DFT results

r2SCAN gives hafnium-site yttrium complexed with oxygen-site nitrogen in HfO₂ (space group Pca2₁, No. 29) (charge +1, at a 3-fold site of O, C1 symmetry) a d(N–O) at the defect of 1.380 Å and a total spin magnetic moment of 1 μB.
r2SCAN with HSE06 band edges gives interstitial Mo in InAlP2 (space group P-4m2) (in the growth that favours it most, with chemical potentials relative to the elements of -0.66 eV for Mo) (remark: a lower state may be missing; the defect may not keep this charge in a larger cell; not checked against measurements) an E_f(q = -1, E_F = E_VBM) of 6.79 eV.
DD-r2SCAN predicts that the oxygen vacancy complexed with silicon-site zirconium in low quartz (SiO₂) (net spin 0 μB at charge 0 and 1 μB at charge -1) (remark: such barriers missed their lab check, and real ones can be far lower) has a Marcus barrier height for electron trapping at the defect with charge 0 of 0.23 eV.
DD-RSH-CAM gives titanium-site gold in ordered PbZr₀.₅Ti₀.₅O₃ (space group R3m, No. 160) a nearest-neighbour Au–O distance, charge state +1 of 1.97 Å, a gold displacement from the lattice site in the +1 charge state of 0.17 Å, a nearest-neighbour Au–O distance, charge state -1 of 1.98 Å, a gold displacement from the lattice site in the -1 charge state of 0.12 Å, a nearest-neighbour Au–O distance, charge state -3 of 1.98 Å and a gold displacement from the lattice site in the -3 charge state of 1.08 Å.